| Formula | Space group | Case | Theory | Remark | Relative enthalpy ΔH (vs. zincblende) [meV/atom] |
|---|---|---|---|---|---|
| SnGe | P63/mmc | external pressure of 6 GPa | PW91 | doubtful: it includes the strain energy of another functional's geometry | -9.30 |